Sr4Sb2O (I4mm)
functional: SCAN+rVV10
remark: doubtful: it includes the strain energy of another functional's geometry
heat of formation: -1.8 eV atom⁻¹

Zr5Hf4Mg (P4/mmm, #123)
functional: r2SCAN
heat of formation: 0.0 eV atom⁻¹

Cr23C6 (Fm-3m, #225)
functional: HSE06
heat of formation: 0.8 eV atom⁻¹
lab value: formation enthalpy = -87.2 kcal/mol, or -0.13 eV/atom (298 K)

NbScP (Pnma, #62)
functional: PBEsol
heat of formation: -1.1 eV atom⁻¹